DFT results

Q: What does DFT (PBEsol) give for the (0001) surface of InHf6N4 (R-3m)?
A: The surface formation energy is 1.7 J m-2.

Task: estimate the DFT (r2SCAN) result for the TlAsO3 (201) surface (P2_1/c).
Answer: surface formation energy 0.2 J m-2

Q: What does DFT (PBEsol) give for the W2MoTc (311) surface (Fm-3m)?
A: The surface formation energy is 3.5 J m-2.

Task: estimate the DFT (r2SCAN) result for the (10-11) surface of Rb3Mo2N5 (R-3c) (remark: perhaps lowered by a distortion).
Answer: surface formation energy 0.7 J m-2

Task: estimate the DFT (r2SCAN) result for the (21-1) surface of Si2TeS3 (C2) (remark: may be polar).
Answer: surface formation energy 0.7 J m-2

Q: What does DFT (r2SCAN) give for the Ta6O (001) surface (C2/c)?
A: The surface formation energy is 2.2 J m-2.

Task: estimate the DFT (r2SCAN) result for the Li8Cr3Si6F6 (110) surface (I4/mmm).
Answer: surface formation energy 0.9 J m-2

Task: estimate the DFT (r2SCAN) result for the GdFeNi4 (11-20) surface (P6/mmm).
Answer: surface formation energy 2.0 J m-2

Q: What does DFT (r2SCAN) give for the Li2PdAg (110) surface (Fm-3m)?
A: The surface formation energy is 0.8 J m-2.

Q: What does r²SCAN+rVV10 give for the Ge4SeS7 (001) surface (C2/c)?
A: The surface formation energy is 0.1 J m-2.

Q: What does r²SCAN+rVV10 give for the CdIn2SiAs4 (102) surface (I-42m)?
A: The surface formation energy is 0.7 J m-2.

Q: What does r²SCAN+rVV10 give for the Sn2SbAs3 (011) surface (Imm2)?
A: The surface formation energy is 0.6 J m-2.

Task: estimate the DFT (r2SCAN) result for the Fe3Rh (110) surface (I4/mmm).
Answer: surface formation energy 2.5 J m-2

Task: estimate the DFT (r2SCAN) result for the barium indium tantalate (110) surface (Fm-3m).
Answer: surface formation energy 1.4 J m-2

Task: estimate the DFT (r2SCAN) result for the CaZrSiF2 (0001) surface (P3m1) (remark: may be polar).
Answer: surface formation energy 0.6 J m-2

Q: What does DFT (r2SCAN) give for the Ca2Pd2Zn (001) surface (Immm)?
A: The surface formation energy is 0.8 J m-2.

Experimentally, Si (diamond, Fd-3m) has a surface energy of 1.38 J/m² (single crystal, (311) face).
Q: What does DFT (r2SCAN) give for the (311) surface of type-II clathrate Si (Fd-3m)?
A: The surface formation energy is 1.2 J m-2.

Task: estimate the DFT (r2SCAN) result for the Sm5Ir3 (221) surface (P4/ncc).
Answer: surface formation energy 1.1 J m-2

Task: estimate the DFT (r2SCAN) result for the (2-1-16) surface of FeCoSi2 (R3).
Answer: surface formation energy 2.2 J m-2

Q: What does DFT (r2SCAN) give for the K3Bi2V3O12 (310) surface (C2/c)?
A: The surface formation energy is 0.5 J m-2.

Q: What does DFT (r2SCAN) give for the Ag4AsPSe6 (111) surface (Cm)?
A: The surface formation energy is 0.2 J m-2.

Task: estimate the r²SCAN+D4 result for the W2Si3As3S4 (10-13) surface (P-6) (remark: may be polar).
Answer: surface formation energy 0.9 J m-2

Q: What does DFT (r2SCAN) give for the Sc6Au5 (112) surface (Immm)?
A: The surface formation energy is 1.3 J m-2.

Task: estimate the r²SCAN+rVV10 result for the (001) surface of Hf2Au3 (I4/mmm).
Answer: surface formation energy 1.8 J m-2